DFT results

Q: What does PBE+D3(BJ) give for ordered HgTe0.75Se0.25 (P-43m, #215)?
A: The energy of mixing from HgTe and HgSe in the F-43m structure is 7.336 meV/atom.